| compound | space group | case | method | theoretical band gap [eV] |
|---|---|---|---|---|
| Cd4SSe2Te | Amm2 | - | M05-2X | 3.37 |
| CaRh2TlGe | I4mm | under 5 GPa pressure | r2SCAN meta-GGA | 0.00 |